amorphous 85.7SiO2–10.3P2O5–4Al2O3 (mol%) was studied in r²SCAN (remark: a learned potential made the glass), where its static k value equals 4.065. a-Ge27In15Te58 was studied in r2SCAN+rVV10 (remark: a learned potential made the glass), where its harmonic heat capacity at 100 K equals 0.181 J g⁻¹ K⁻¹, its harmonic heat capacity at 150 K equals 0.202 J g⁻¹ K⁻¹, its harmonic heat capacity at 200 K equals 0.212 J g⁻¹ K⁻¹, its harmonic heat capacity at 250 K equals 0.216 J g⁻¹ K⁻¹, its harmonic heat capacity at 300 K equals 0.219 J g⁻¹ K⁻¹ and its harmonic heat capacity at 400 K equals 0.221 J g⁻¹ K⁻¹.